MACE-MPA-0 (machine-learned potential) predicts that MnNbRb₂F₆ [Fm3̄m, #225] has a bulk modulus K of 72 GPa. DFT (PBEsol) gives Pb₄MgSe₅ [C2/m, #12] a bulk modulus K of 54 GPa. DFT-LDA gives TeAsI [P3m1, #156] a bulk modulus K of 29 GPa. PET-OMat-S (machine-learned potential) predicts that TiW₂NbC₄ [Cmm2, #35] has a bulk modulus K of 300 GPa. hybrid DFT (HSE06) predicts that BaCaPbBi [Pmmm] has a bulk modulus K of 32 GPa. MACE-MPA-0 (machine-learned potential) predicts that TiVMoRu [F-43m] has a bulk modulus K of 235 GPa. PET-OMat-S (machine-learned potential) predicts that HgPd₂Pt₂ [Immm, #71] has a bulk modulus K of 169 GPa. DFT (PBEsol) predicts that Al₂NiTi [Cmcm, #63] has a bulk modulus K of 137 GPa. DFT (PBEsol) gives Al₃Ga₂AgMg₃ [P6̄2m, #189] a bulk modulus K of 69 GPa. MACE-MPA-0 (machine-learned potential) predicts that Ga₃Al₂P₄Bi [R3m, #160] has a bulk modulus K of 69 GPa. rVV10 gives Ag4Br2I5Cl [Cm] a bulk modulus K of 22 GPa. DFT (PBEsol) predicts that PbSn₄Te₅ [I4, #79] has a bulk modulus K of 46 GPa.